First-principles data

Crystal & Symmetry & Theory & Result \\
\hline
BaC$_{2}$S$_{2}$O$_{6}$F$_{6}$ & C2/c, No. 15 & r2SCAN+rVV10 & r.m.s. amplitude of vibration of fluorine parallel to the a axis at 298 K 0.208 Å; rms displacement u$_{rms}$ of F along [010] at T = 298 K 0.239 Å; root mean square atomic displacement (F, ∥ c, 298 K) 0.285 Å \\
YAg$_{2}$F$_{5}$ & Pnma, No. 62 & r2SCAN meta-GGA & r.m.s. amplitude of vibration of fluorine parallel to the a axis at 298 K 0.145 Å; rms displacement u$_{rms}$ of F along [010] at T = 298 K 0.138 Å; root mean square atomic displacement (F, ∥ c, 298 K) 0.136 Å \\
YCuS2 & P212121 & r2SCAN meta-GGA & r.m.s. amplitude of vibration of yttrium parallel to the a axis at 298 K 0.088 Å; rms displacement u$_{rms}$ of Y along [010] at T = 298 K 0.096 Å; root mean square atomic displacement (Y, ∥ c, 298 K) 0.089 Å; r.m.s. amplitude of vibration of copper parallel to the a axis at 298 K 0.145 Å; rms displacement u$_{rms}$ of Cu along [010] at T = 298 K 0.127 Å; root mean square atomic displacement (Cu, ∥ c, 298 K) 0.120 Å \\
BaSrAg2P2 & P-3m1 & r2SCAN+rVV10 & root mean square atomic displacement (P, ∥ c, 298 K) 0.122 Å; rms displacement of P perpendicular to c at 298 K 0.083 Å \\
HfZr$_{2}$Ni$_{4}$Bi$_{2}$Sb$_{2}$ & I-42m, No. 121 & r2SCAN meta-GGA & root mean square atomic displacement (Bi, ∥ c, 298 K) 0.080 Å; rms displacement of Bi perpendicular to c at 298 K 0.064 Å; root mean square atomic displacement (Sb, ∥ c, 298 K) 0.063 Å; rms displacement of Sb perpendicular to c at 298 K 0.077 Å \\
PdTiTeO6 & P-31c & r2SCAN meta-GGA & root mean square atomic displacement (Pd, ∥ c, 298 K) 0.069 Å; rms displacement of Pd perpendicular to c at 298 K 0.069 Å; root mean square atomic displacement (Ti, ∥ c, 298 K) 0.094 Å; rms displacement of Ti perpendicular to c at 298 K 0.064 Å; root mean square atomic displacement (Te, ∥ c, 298 K) 0.068 Å; rms displacement of Te perpendicular to c at 298 K 0.058 Å \\
Sr$_{2}$Bi$_{2}$O$_{2}$Te$_{3}$ & C2/m, No. 12 & r2SCAN+rVV10 & r.m.s. amplitude of vibration of oxygen parallel to the a axis at 298 K 0.113 Å; rms displacement u$_{rms}$ of O along [010] at T = 298 K 0.107 Å; root mean square atomic displacement (O, ∥ c, 298 K) 0.100 Å; r.m.s. amplitude of vibration of tellurium parallel to the a axis at 298 K 0.115 Å; rms displacement u$_{rms}$ of Te along [010] at T = 298 K 0.111 Å; root mean square atomic displacement (Te, ∥ c, 298 K) 0.133 Å \\
high-temperature BaGeO$_{3}$ & - & r2SCAN meta-GGA & r.m.s. amplitude of vibration of barium parallel to the a axis at 298 K 0.097 Å; rms displacement u$_{rms}$ of Ba along [010] at T = 298 K 0.106 Å; root mean square atomic displacement (Ba, ∥ c, 298 K) 0.106 Å; r.m.s. amplitude of vibration of germanium parallel to the a axis at 298 K 0.086 Å; rms displacement u$_{rms}$ of Ge along [010] at T = 298 K 0.087 Å; root mean square atomic displacement (Ge, ∥ c, 298 K) 0.087 Å \\